First-principles data

## amorphous Ga-Zn-O with Ga:Zn = 1:2, O atom (bonded to 4 Zn; 3.14 Å from the defect) at interstitial H (charge +1; as a hydroxyl; nearest metals Ga at 2.4 Å, Zn at 2.5 Å, Zn at 2.5 Å, Zn at 2.6 Å and Zn at 2.8 Å)
LAK on r²SCAN geometries results
remark: such values missed their lab check; a learned potential made the glass; includes a lasting rearrangement of the glass
quadrupole coupling C_Q of ¹⁷O: -1.87 MHz

## amorphous In-Ga-Zn-O (In:Ga:Zn = 1:1:2), O atom (bonded to 2 In and 2 Zn; 3.68 Å from the defect) at interstitial H (charge +1; as a hydroxyl; nearest metals Zn at 2.5 Å, Zn at 2.6 Å, In at 2.8 Å, Zn at 2.8 Å and Zn at 2.9 Å)
LAK on r²SCAN geometries results
remark: such values missed their lab check; a learned potential made the glass
quadrupole coupling C_Q of ¹⁷O: -3.52 MHz

## a-InGaZnO4 (cooling rate 270 K/ps), O atom (bonded to 2 In and 1 Ga; 3.47 Å from the defect) at an O vacancy holding one H (charge -1; as H on metal; the missing O was bonded to 2 In and 2 Zn; nearest metals Zn at 1.9 Å, In at 2.0 Å, In at 2.5 Å, Zn at 2.8 Å and In at 3.5 Å)
r²SCAN results
remark: such values missed their lab check; a learned potential made the glass; metals trap two of the electrons, and in HSE06 such forms are almost never as stable as charge +1; includes a lasting rearrangement of the glass
quadrupole coupling C_Q of ¹⁷O: 5.65 MHz
field-gradient asymmetry η: 0.35

## amorphous In-Ga-Zn-O (In:Ga:Zn = 2:1:2), O atom (bonded to 2 In and 2 Zn; 3.00 Å from the defect) at an O vacancy (charge 0; the missing O was bonded to 3 In and 1 Ga; nearest metals Ga at 1.6 Å, In at 1.9 Å, In at 2.4 Å, In at 2.4 Å and Ga at 3.5 Å)
r²SCAN results
remark: such values missed their lab check; a learned potential made the glass
quadrupole coupling C_Q of ¹⁷O: -1.85 MHz
field-gradient asymmetry η: 0.58

## amorphous In-Ga-Zn-O (In:Ga:Zn = 1:3:2), O atom (bonded to 1 In, 1 Ga and 1 Zn; 2.84 Å from the defect) at interstitial H (charge +1; as a hydroxyl; nearest metals Zn at 2.4 Å, Zn at 2.5 Å, In at 2.6 Å, Zn at 2.7 Å and Zn at 3.0 Å)
HSE06 on r²SCAN geometries results
remark: such values missed their lab check; a learned potential made the glass; the sign means little, as η is near 1
quadrupole coupling C_Q of ¹⁷O: 4.90 MHz

## amorphous In-Ga-Zn-O (In:Ga:Zn = 10:1:1), O atom (bonded to 3 In; 3.14 Å from the defect) at an O vacancy (charge +2; the missing O was bonded to 3 In and 1 Zn; nearest metals Zn at 2.3 Å, In at 2.3 Å, In at 2.4 Å, In at 2.7 Å and Zn at 3.1 Å)
LAK on r²SCAN geometries results
remark: such values missed their lab check; a learned potential made the glass
quadrupole coupling C_Q of ¹⁷O: 5.67 MHz

## amorphous In-Zn-O with In:Zn = 1:3, O atom (bonded to 2 In and 2 Zn; 2.68 Å from the defect) at interstitial H (charge -1; as H on metal; nearest metals Zn at 1.6 Å, Zn at 1.8 Å, In at 2.2 Å, Zn at 2.6 Å and Zn at 3.4 Å)
HSE06 on r²SCAN geometries results
remark: such values missed their lab check; a learned potential made the glass; usually not the lowest form at this charge; includes a lasting rearrangement of the glass
quadrupole coupling C_Q of ¹⁷O: 2.77 MHz

## amorphous In-Zn-O with In:Zn = 1:2, O atom (bonded to 2 In and 2 Zn; 2.72 Å from the defect) at an O vacancy (charge 0; the missing O was bonded to 2 In and 2 Zn; nearest metals In at 1.5 Å, Zn at 1.9 Å, In at 2.6 Å, Zn at 3.0 Å and Zn at 3.0 Å)
r²SCAN results
remark: such values missed their lab check; a learned potential made the glass
quadrupole coupling C_Q of ¹⁷O: 2.12 MHz
field-gradient asymmetry η: 0.85

## amorphous In-Ga-Zn-O (In:Ga:Zn = 4:2:3), O atom (neighbours Ga at 1.91 Å (which has 4 O), Zn at 2.00 Å (3 O), In at 2.13 Å (5 O); 2.35 Å from the defect) at an O vacancy holding one H (charge -1; as H on metal; the missing O was bonded to 1 In, 1 Ga and 2 Zn; nearest metals Zn at 1.6 Å, In at 2.0 Å, In at 2.2 Å, Zn at 2.3 Å and Ga at 3.0 Å)
r²SCAN results
remark: such values missed their lab check; a learned potential made the glass; it may ionize in a larger cell; metals trap two of the electrons, and in HSE06 such forms are almost never as stable as charge +1
quadrupole coupling C_Q of ¹⁷O: 4.97 MHz
field-gradient asymmetry η: 0.66

## amorphous In-Ga-Zn-O (In:Ga:Zn = 3:1:1), O atom (bonded to 4 In; 2.96 Å from the defect) at an O vacancy holding two H (charge 0; as two H on metals; the missing O was bonded to 3 In; nearest metals In at 2.0 Å, In at 2.2 Å, In at 2.5 Å, Zn at 2.6 Å and In at 3.6 Å)
LAK on r²SCAN geometries results
remark: such values missed their lab check; a learned potential made the glass
quadrupole coupling C_Q of ¹⁷O: -2.16 MHz

## amorphous In-Ga-Zn oxide (In:Ga:Zn = 3:1:2), O atom (bonded to 3 In and 1 Ga at 1.90 to 2.33 Å), defect-free, quenched sample 5
r²SCAN with semicore states results
remark: such values missed their lab check; a learned potential made the glass
quadrupole coupling C_Q of ¹⁷O: -1.98 MHz

## amorphous-phase In2O3, O atom (bonded to 4 In; 3.93 Å from the defect) at an O vacancy holding two H (charge +2; as one H on metal and a hydroxyl; the missing O was bonded to 4 In; nearest metals In at 2.0 Å, In at 2.3 Å, In at 2.4 Å, In at 3.0 Å and In at 3.7 Å)
r²SCAN results
remark: such values missed their lab check; a learned potential made the glass
quadrupole coupling C_Q of ¹⁷O: 2.69 MHz
field-gradient asymmetry η: 0.33